Simulation summary

ScAgAl2 (#62) / r2SCAN meta-GGA / bulk modulus: 95 GPa
MgRh2Sn4 (R-3m) / r2SCAN meta-GGA / bulk modulus: 81 GPa
BaFeF4 (#36) / r2SCAN+U / bulk modulus: 59 GPa
Cs3KZn2Sn2 (#6) / r2SCAN meta-GGA / bulk modulus: 13 GPa
GdO2 (#12) / r2SCAN meta-GGA / bulk modulus: 150 GPa
Ni2Fe3Sb(PO4)6 (#146) / r2SCAN+U / bulk modulus: 144 GPa
Mg6PdSn (P4/mmm) / r2SCAN meta-GGA / bulk modulus: 56 GPa
SrSc3(BO3)4 (#155) / r2SCAN meta-GGA / bulk modulus: 139 GPa
Ba2Mn2S5 (#123) / r2SCAN meta-GGA / bulk modulus: 54 GPa
Sc3AsTe (#11) / r2SCAN meta-GGA / bulk modulus: 75 GPa
WC-type CrC / r2SCAN meta-GGA / bulk modulus: 362 GPa
La2YIn9 (#123) / r2SCAN meta-GGA / bulk modulus: 56 GPa
Y3Pt7Ag2 (#166) / r2SCAN meta-GGA / bulk modulus: 165 GPa
LaRhAl4 (#51) / r2SCAN meta-GGA / bulk modulus: 94 GPa
NbWMo2B4 (Amm2) / r2SCAN meta-GGA / bulk modulus: 319 GPa
Fe2Co3 (#12) / r2SCAN meta-GGA / bulk modulus: 198 GPa
BaCuInF7 (#15) / r2SCAN meta-GGA / bulk modulus: 53 GPa
Mg2NiRuSb2 (#72) / r2SCAN meta-GGA / bulk modulus: 90 GPa
FePSe (P21/c) / r2SCAN meta-GGA / bulk modulus: 147 GPa
V4CrGa4 (I4/mmm) / r2SCAN meta-GGA / bulk modulus: 134 GPa
K2UZrO6 (Fm-3m) / r2SCAN meta-GGA / bulk modulus: 152 GPa
BaMgInGa2 (#119) / r2SCAN meta-GGA / bulk modulus: 46 GPa
BaPdTe (#194) / r2SCAN+rVV10 / bulk modulus: 58 GPa
ErPtAl (#62) / r2SCAN meta-GGA / bulk modulus: 127 GPa